Calculated properties

* HNaO (space group No. 57), Cd dopant on a Na site, 1 in 8: GGA-PBEsol a-axis length 3.128 Å, b-axis lattice constant 6.209 Å, c-axis length 6.308 Å, mean dopant–neighbour distance over the 12 closest atoms 2.615 Å, volume change per atom 7.254 %